Compound, Space group, Functional, Result
NbSiO4, C2, r²SCAN+rVV10, computed direct gap E_g^dir 0.55 eV
DyV8O12, Imm2, r²SCAN+U, G-modulus 47 GPa; Young's modulus 129 GPa